Computed values

Calculations on an N atom (bonded to 2 C and Ta; one of 2 alike) of intact adsorbed Ta(NMe2)5 on amorphous InGaZnO4 with 6.9 OH per nm² (coverage 0.86 per nm²) with r²SCAN+rVV10 (remark: one small patch, and a learned potential made the glass; the surface is metastable, as it has a lower form; at best metastable, as a reacted form is lower) yield a length of the N–C bond of 1.45 Å, a length of the N–Ta bond of 2.03 Å and a vertical position with respect to the top non-H surface atom prior to adsorption of 1.1 Å. With r²SCAN+rVV10, we obtain for an N atom (bonded to 2 C and Zr, and to Hf of the surface) of intact adsorbed ZrCp(NMe2)3 on monoclinic HfO₂(-111) hydroxylated to 2.3 bridged and 2.3 terminal OH groups/nm² (adsorption density 0.76 nm⁻²) a length of the N–C bond of 1.48 Å, a length of the N–Zr bond of 2.27 Å, a distance from adsorbate N to the bonded surface Hf atom of 2.41 Å and a vertical position with respect to the top non-H surface atom prior to adsorption of 0.9 Å.